DFT results

Calculations on Pb substituting for Ti (PbTi) in Ni4Ti3 (R-3, No. 148) (1 in 12) with DFT-HSE06 (remark: doubtful: the cells may differ in a second way, such as a distortion that only some of them made, so their differences needn't come from the stated change) yield an energy of substitution of 0.84 eV.

With DFT-r2SCAN, we obtain for Sb substituting for Si (site 2 of 2) in BaSrMg2Si2 (P4mm) (1 in 16) an energy of substitution of -1.17 eV.

With DFT-r2SCAN, we obtain for vanadium substituting for Nb in A15 Nb3Ge (1 in 24) an energy of substitution of 0.16 eV.

Calculations on P substituting for S (PS) in Ag3SF2 (C2/m, No. 12) (1 in 5) with r2SCAN-L (remark: doubtful: it includes the strain energy of another functional's geometry) yield an energy of substitution of 0.95 eV.

With DFT-r2SCAN, we obtain for La substituting for Y (LaY) in AuYO (P4/nmm, No. 129) (1 in 8) an energy of substitution of 0.27 eV.

With DFT-HSE06, we obtain for Ni substituting for Au (NiAu) in Au2Mg2Ba (I4/mmm, No. 139) (1 in 10) an energy of substitution of 1.52 eV.

Calculations on Sn substituting for B (SnB) (site 5 of 5) in MgB7 (Imma, No. 74) (1 in 56) with DFT (LDA) (remark: doubtful: it includes the strain energy of another functional's geometry) yield an energy of substitution of 6.52 eV.

With DFT-HSE06, we obtain for Zr substituting for Y (ZrY) (next to 12 Si) in PtY2Si3 (P6/mmm, No. 191) (1 in 8) (remark: doubtful) an energy of substitution of 0.87 eV.

With PET-MAD-S 1.6 (machine-learned potential), we obtain for In substituting for Sn (InSn) (site 3 of 4) in Sn4TaS7Se3 (P3m1, No. 156) (1 in 12) (remark: doubtful: it includes the strain energy of another functional's geometry) an energy of substitution of 0.27 eV.

With DFT-PBEsol, we obtain for Bi substituting for Ge (BiGe) in MgSrGe (Pnma, No. 62) (1 in 8) an energy of substitution of -0.05 eV.

With DFT-HSE06, we obtain for Ti substituting for Zr in Zr2Ta2WC5 (C2/m) (1 in 6) an energy of substitution of 0.14 eV.

Calculations on Zn substituting for In in Pd3InSn2 (C2/m) (1 in 6) with SevenNet-0 (machine-learned potential) yield an energy of substitution of 0.31 eV.

With PET-OMAD-S (machine-learned potential), we obtain for Pb substituting for Bi (PbBi) in BiTl2ScS4 (P2/m, No. 10) (1 in 4) an energy of substitution of 0.20 eV.

With DFT (LDA), we obtain for Sb substituting for Sn (SbSn) (site 1 of 2) in Sn2TiZr2Se10 (P3m1, No. 156) (1 in 6) (remark: doubtful: it includes the strain energy of another functional's geometry) an energy of substitution of 0.65 eV.

With DFT-HSE06, we obtain for Ag substituting for Li (AgLi) in FeLa2LiO6 (R-3, No. 148) (1 in 4) (remark: not the ground state) an energy of substitution of 4.76 eV.

With PET-OMat-S (machine-learned potential), we obtain for Ir substituting for Pd (IrPd) (site 1 of 3) in Ni2Pd4Ge2Si (Amm2, No. 38) (1 in 16) an energy of substitution of 0.54 eV.

Calculations on Fe substituting for Ni (FeNi) in NiCo2B (C2, No. 5) (1 in 8) with PET-OMat-S (machine-learned potential) yield an energy of substitution of -0.13 eV.

With mBEEF, we obtain for La substituting for Ta (LaTa) (site 1 of 2) in 6R-TaSe2 (1 in 8) (remark: doubtful: it includes the strain energy of another functional's geometry) an energy of substitution of -0.67 eV.

Calculations on Sn substituting for In (SnIn) in ordered LaPd2In0.5Al0.5 (P-3m1, No. 164) (1 in 4) with DFT-PBEsol yield an energy of substitution of -0.26 eV.

Calculations on Cd substituting for Al in TiCu2Al (Fm-3m) (1 in 8) with PET-OMat-S (machine-learned potential) yield an energy of substitution of 1.00 eV.

Calculations on Au substituting for Al (AuAl) in D03 AlFe3 (1 in 8) with DFT (LDA) (remark: doubtful: it includes the strain energy of another functional's geometry) yield an energy of substitution of 2.14 eV.

With r2SCAN+rVV10, we obtain for Ga substituting for Mg (GaMg) in Ni2MgO4 (I41/amd, No. 141) (1 in 4) an energy of substitution of 1.06 eV.

With DFT-r2SCAN, we obtain for B substituting for Al in AgAlO2 (P63/mmc) (1 in 8) (remark: doubtful) an energy of substitution of 4.33 eV.

With r2SCAN+rVV10, we obtain for Hg substituting for Ag in Rb3KAg2P2 (Pm) (1 in 8) an energy of substitution of 0.78 eV.